{"formula": "amorphous HfO2 with 6.7 OH per nm²", "case": "surface Hf atom (bonded to 6 O, and to I of the adsorbate; 3.1 Å below the adsorbate-free surface's top heavy atom) beside intact adsorbed TiI4, coverage 0.84 per nm²", "xc": "r2SCAN on r2SCAN+rVV10 geometries", "remark": "one small patch, and a learned potential made the glass", "ground-state partial charge on Hf from Bader analysis [e]": 2.63, "QTAIM charge of Hf in the presence of the core hole, including the hole's charge [e]": 2.75}